Simulation summary

Within r2SCAN, a Ga atom (with a share of the trapped electrons; neighbours O at 1.90, 1.92 and 1.94 Å; nearest metal Zn at 2.35 Å; 1.39 Å from the defect) at an O vacancy with one H 4.1 Å away (charge -1; as H on metal; the missing O was bonded to 2 Ga and 1 Zn; the metals nearest to the vacant site are Zn at 1.3 Å, Ga at 1.4 Å, Ga at 2.5 Å, Ga at 3.3 Å and Ga at 3.7 Å) in amorphous Ga-Zn oxide (Ga:Zn = 2:1) (remark: such values missed their lab check; a learned potential made the glass; metals trap two of the electrons; includes a lasting rearrangement of the glass) is found to have a ⁷¹Ga quadrupole coupling C_Q (eQV_zz/h) of -26.9 MHz and an asymmetry η_Q of the quadrupole coupling tensor of 0.12.